{"formula": "GaAlNP", "sg": "Pmm2", "case": "neutral v(Al) defect, 32-atom cell, from the pure elements", "xc": "PET-OMat-S (machine-learned potential)", "formation energy [eV]": 3.9}
{"formula": "Sr2FeH6", "sg": "Fm-3m", "case": "neutral Fe interstitial, 36-atom cell", "xc": "r2SCAN meta-GGA", "remark": "doubtful: the moment doesn't fit the electron count, so bands are partly filled on this k-mesh", "net spin moment of the cell [μB]": 2.519, "largest spin moment on one atom [μB]": 2.047}
{"formula": "MoFe3(0001) slab", "sg": "P63/mmc", "case": "6.1 Å film", "xc": "DFT (PBEsol)", "mean distance to the nearest neighbour [Å]": 2.473, "distance between the film's outermost nuclei [Å]": 4.072, "shortest distance between two atoms [Å]": 2.441}
{"formula": "AgCuHgI4", "sg": "P222", "case": "Ga(Hg) defect, 1 in 4", "xc": "DFT (PBE)", "lattice constant a [Å]": 6.261, "lattice constant b [Å]": 6.423, "lattice constant c [Å]": 6.503, "mean distance from the doped site to its 4 nearest neighbours [Å]": 2.845, "change in volume per atom [%]": -0.014}